At the DFT-r2SCAN level, CaClF₃ [Amm2] shows a net moment of 0.00 μB per atom.
At the DFT-HSE06 level, WTiNa₂O₆ [R3] shows a calculated band gap of 5.38 eV.
According to G0W0@r²SCAN, NHF₆ [R3m] (start: r²SCAN) has a least direct gap by G0W0 from r2SCAN of 8.96 eV and an excess of the least direct gap over the band gap by G0W0 from r2SCAN of 0.09 eV.
According to r²SCAN+rVV10 with independent particles and HSE06's gap, at long wavelengths, 2H-copper aluminum dioxide [P6₃/mmc] has a long-wave birefringence by independent particles of 0.290 and a long-wave refractive index by independent particles of 2.15.
At the DFT-r2SCAN level, Mg3ZnO4 [Cmmm] shows a mean electron mass of 0.34 electron masses.
According to a learned potential, quasi-harmonic to first order, on a structure that the potential relaxed and DFT didn't, Al₇Pd₃ [Im3̄m] has a thermal expansion along c at 300 K by a learned potential of 8.8 10⁻⁶/K.
According to r²SCAN+rVV10, Li2SnO2 [P21/m] has a static permittivity of 11.6.
At the DFT-HSE06 level, chromium antimony trisulfide [Pnma] shows a calculated least direct gap of 2.16 eV.
According to DFT-r2SCAN, Pd₂Te [Cmcm] has a root-mean-square Fermi velocity of 4.68 10⁵ m/s and a mean plasma frequency within the layers in r2SCAN of 4.31 eV.
At the Boltzmann equation in r²SCAN level, cubic perovskite barium lithium fluoride (temperature: 300) shows a mean lattice thermal conductivity in r2SCAN at 300 K of 3.26 W/(m K).
At the DFT-r2SCAN level, PbCl2-type BaBrCl [Pnma] shows a highest vibration at Γ, without the longitudinal shift of 188 cm⁻¹, a strongest Raman line between 120 and 400 cm⁻¹ of 159 cm⁻¹, a scattering efficiency of the strongest Raman line between 120 and 400 cm⁻¹ of 19.9 10⁻⁹ per cm and steradian, a scattering efficiency of all the Raman lines between 120 and 400 cm⁻¹, longitudinal ones aside of 61.1 10⁻⁹ per cm and steradian and a share of the strongest Raman line between 120 and 400 cm⁻¹ in the spectrum's area of 15 %.
At the DFT-HSE06 level, GaSe [P-3m1] shows a calculated band gap of 1.64 eV. When GaSe (2H) is measured, the band gap is 2.1 eV (indirect).
At the DFT-r2SCAN level, potassium tetrasilicate [P6₃/m] shows a net moment of 0.00 μB per atom.
According to r²SCAN+rVV10, PaNaO₃ [R3c] has a density of 6.89 g/cm³, an energy above competing phases of 26 meV/atom and a cohesive energy of 6.63 eV/atom.
According to r²SCAN, of the electrons alone, at long wavelengths, RhAsSe [P213] has a birefringence of 0.000 and a refractive index of 4.319.
At the DFT-r2SCAN level, FeAgSe₂ [P4̄m2] shows a holes' distance to the next band at their edge of 0.64 eV, an electrons' least distance to the next band, among the states near their edge of 0.05 eV and a holes' least distance to the next band, among the states near their edge of 0.63 eV.
At the DFT-r2SCAN level, HgPbF₄ [P4/mmm] shows an energy above competing phases of 0 meV/atom.
According to r²SCAN+U, Li2FeVO4 [P1] has a net moment of 0.00 μB per atom.
At the DFT-PBEsol level, AlScGe [Cmcm] shows a resistivity at 300 K of 21.2 μΩ cm.
At the r²SCAN, averaged at 300 K level, HfMgN₂ [I4₁/amd] shows a mean hole mass of 0.631 mₑ.
According to DFT-HSE06, AgLuTe₂ [I4₁/amd] has a calculated least direct gap of 1.85 eV.
According to DFT-r2SCAN, ThZnSi [P63/mmc] has a phonon-limited resistivity at 300 K along the best direction in r2SCAN of 17.36 μΩ cm, a ratio of the highest to the lowest resistivity by direction in r2SCAN of 1.39, a phonon-limited resistivity at 77 K by Ziman's formula in r2SCAN of 3.17 μΩ cm, a rise of the phonon-limited resistivity with temperature at 300 K in r2SCAN of 0.36 % per K, a Drude lifetime of the electrons at 300 K of 30.5 fs and a plasma energy in r2SCAN of 2.90 eV.
At the DFT-r2SCAN level, LuLa₄ [I4/m] shows a volume of 35.9 Å³ per atom.
According to PBEsol, Reuss's bound at 300 K, rhodium triphosphide [Im3̄] has a Reuss bulk modulus at 300 K by PBEsol of 162.6 GPa.